With LAK on r2SCAN geometries, we obtain for an O atom (bonded to 1 In, 1 Ga and 2 Zn at 1.88 to 2.18 Å) in amorphous phase of InGaZnO4 (270 K/ps quench) (defect-free, quenched sample 3) (remark: such values missed their lab check; a learned potential made the glass) a quadrupole coupling C_Q of ¹⁷O of 2.27 MHz.
Calculations on a full inhibitor layer of bis(dimethylamino)dimethylsilane (bound by SiMe2(NMe2)2 → SiC6H17N2* + ½ H2) on bare Co(0001) (1.47 nm² cell, 0.7 molecules per nm²) with r2SCAN+rVV10 (remark: another form might fill its gaps) yield a work function of 3.71 eV.
With LAK, we obtain for La10Si8O3 in P6/mmm, no. 191 (r2SCAN structure) a product ρλ of resistivity and mean free path (constant mean free path, along a) of 40.0 ×10⁻¹⁶ Ω m², a product ρλ of resistivity and mean free path (constant mean free path, along c) of 33.1 ×10⁻¹⁶ Ω m² and a product ρλ of resistivity and mean free path (constant mean free path, from the conductivity's mean over directions) of 37.4 ×10⁻¹⁶ Ω m².
With a mean-field microkinetic model on r2SCAN+rVV10//rev-vdW-DF2 (worse than guessing on published processes), we obtain for the thermal ALD recipe for CoSi2 on silicon-terminated CoSi2(111) with Co(iPr-amd)2 dosed before SiH4 (doses: 10 Pa for 2 s then 100 Pa for 10 s, with 5 s purges, iPr-amd: N,N'-diisopropylacetamidinate) (remark: this model missed its lab check; growth from the precursor alone may be false; the precursor already loosens a ligand as it lands; the model has no sink for the precursor's carbon, so any that stays limits growth; the precursor may be bound too weakly, as this method favours another spin; saturation is unsure, as dense layers rebuild the surface; unlimited, CVD-like growth from an endless supply of gas, with solid C favoured) a net Co growth per cycle (400 °C) of 0.66 atoms/nm² and a net Si growth per cycle (400 °C) of 1.3 atoms/nm².
Calculations on an In atom (neighbours O at 2.01, 2.10, 2.14, 2.21, 2.39 and 2.51 Å; nearest metal Ga at 2.96 Å; 2.54 Å from the defect) at interstitial H (charge +1; as a hydroxyl; nearest metals Zn at 2.3 Å, In at 2.5 Å, Zn at 2.6 Å, In at 2.6 Å and In at 2.8 Å) in amorphous 2:2:1 indium-gallium-zinc oxide with r2SCAN ΔSCF (remark: not checked against measurements; a learned potential made the glass; without the cell's charged background, about 0.2 eV higher per unit of positive charge) yield a core-level In 3d binding-energy shift (relative to its element's mean in the defect-free film) of -0.19 eV.
With optB88-vdW//rev-vdW-DF2, we obtain for O2 on Al/Co-terminated CoAl(110) (remark: the same calculation in rev-vdW-DF2 missed its lab check; some starts fell apart, so it may be short-lived) an adsorption energy (negative if bound) of -2.33 eV and a formation energy (against H2O(g) and H2(g)) of 2.44 eV.
Calculations on N on O's site in MgO in Fm-3m (charge +1, 2 unpaired electrons, no free-carrier scattering) with r2SCAN + T-matrix and Boltzmann transport (remark: this method missed its lab check on dopants that give free carriers; the defect's scattering is probably a little low; leaves out scattering by the defect's spin or reorientation) yield a threshold defect concentration (lowering the lattice thermal conductivity at 300 K by 10%) of 3e+19 cm⁻³ and a threshold defect concentration (lowering the lattice thermal conductivity at 300 K by 50%) of 4.1e+20 cm⁻³.
Calculations on an O atom (neighbours Ga at 1.83 Å (which has 4 O), Zn at 1.95 Å (4 O), Zn at 1.97 Å (4 O); 2.98 Å from the defect) at an O vacancy holding one H (charge -1; as H on metal; the missing O was bonded to 1 In, 1 Ga and 1 Zn; nearest metals Ga at 1.7 Å, In at 2.1 Å, Zn at 2.5 Å, Ga at 2.9 Å and Ga at 3.1 Å) in amorphous 1:2:1 indium-gallium-zinc oxide with r2SCAN meta-GGA (remark: not checked against measurements; a learned potential made the glass; it may ionize in a larger cell; metals trap two of the electrons, and in HSE06 such forms are almost never as stable as charge +1; without the cell's charged background, about 0.2 eV higher per unit of positive charge; with the core hole its sign may differ) yield an initial-state O 1s binding-energy shift (relative to its element's mean in the defect-free film) of 0.05 eV and an initial-state O 1s binding-energy shift (relative to the same atom without the defect) of 0.27 eV.
Calculations on NH2NH* → NH2N* + H* on Mo(111) with RPBE//rev-vdW-DF2 yield an activation barrier from the adsorbed reactant of 1.25 eV.
With LAK on r2SCAN geometries, we obtain for an O atom (bonded to 4 Ga; 2.74 Å from the defect) at an O vacancy holding two H (charge +2; as one H on metal and a hydroxyl; the missing O was bonded to 3 Ga; nearest metals Ga at 1.8 Å, Ga at 1.9 Å, Ga at 2.2 Å, Ga at 2.8 Å and Ga at 2.9 Å) in amorphous Ga2O3 (remark: such values missed their lab check; a learned potential made the glass) a quadrupole coupling C_Q of ¹⁷O of 3.50 MHz.
Calculations on bis(ethylcyclopentadienyl)ruthenium adsorbed on a full inhibitor layer of methanesulfonic acid (bound by MeSO3H + NH2* → CH3SO3* + NH3; 3.4 per nm²), less one molecule per cell, on a-Si3N4 with 4.3 NH2/nm² and 4.3 NH/nm² (1.16 nm² cell) with r2SCAN+rVV10 (remark: one patch of a glass that a learned potential made; the slab has a lower form) yield a shortest distance from the molecule's C to the surface's H of 2.33 Å, a height of the precursor's Ru above the undisturbed layer's top heavy atom of 1.1 Å and a net Bader charge of the adsorbed molecule of 0.04 e.
Calculations on the reaction C6H6O3P* + H* → PhPO3H2 at a full inhibitor layer of phenylphosphonic acid (bound by PhPO3H2 + OH* → PC6H6O3* + H2O; 3.6 per nm²) on a-Al2O3 (7.2 OH/nm²) (1.11 nm² cell) with optB88-vdW//r2SCAN+rVV10 (remark: r2SCAN+rVV10 missed its lab check on layers' densities and losses; one patch of a glass that a learned potential made; the saddle may be that of another motion; the slab has a lower form) yield an activation barrier of 1.63 eV.